Q: What does r²SCAN give for a (110)-oriented surface of Ba3Ga4Si2 (#12) (4.0 Å slab) (remark: doubtful: the average over energy may be far from the value at the Fermi level itself, and can even change the other way)?
A: The density of states within about 0.2 eV of the Fermi energy is 0.592 states/eV per atom.

Task: estimate the r²SCAN result for a (110)-oriented surface of Hf5Mn4Ga (#123) (4.5 Å slab).
Answer: density of states within about 0.2 eV of the Fermi energy 0.921 states/eV per atom, spin polarization ratio near the Fermi energy -11.43 % and maximum spin magnetic moment on a single atom 3.427 μB